Simulation summary

SiCO4 (space group P2), -3.6% biaxial strain in the (010) plane by DFT (PBEsol) → cell volume per atom 9.1 Å^3/atom
YPtSn₂ (space group P4/mmm, tetragonal) by DFT (PBEsol) → cell volume per atom 21.2 Å^3/atom